* Si36F8O68 model of FSG (SiOF) containing 7 atom % F, reaction Si-F + NH3 → Si-NH2 + HF of one molecule with one Si-F bond, at one 1.58 Å bond picked for a low transition state, with the attacked Si bonded to F at 1.58, O at 1.60, O at 1.61 and O at 1.62 Å, and the leaving F to Si at 1.58 Å, the 2nd of 2 such, with the molecule beside it, before it reacts: r2SCAN+rVV10 (remark: the glass is a bond-switching model) distance between the attacked Si and the leaving F 1.62 angstrom, Si···N separation of the attacked centre and the guest molecule's N 2.02 angstrom, distance between the N of the molecule and the transferred H 1.02 angstrom, F···H distance (leaving atom to transferred atom) 2.64 angstrom